Computed values

Task: estimate the DFT-HSE06 result for Zn2SbBr [I-42d].
Answer: computed E_gap 1.80 eV

Task: estimate the DFT-r2SCAN result for ScBiSbInO6 [R3] (under an applied pressure of 4 GPa).
Answer: static relative permittivity 19.5

Task: estimate the MS1 result for K2NiF4-type Ba2SnO4 (uniaxially strained by +4.5% along [100]).
Answer: strain-induced change in total energy 13.64 meV per atom and longitudinal stress in uniaxial tension (+) or compression (−) 5.905 GPa

Task: estimate the DFT-PBEsol result for MgCu2SnSSe3 [Cm].
Answer: average volume per atom 22.7 Å3/atom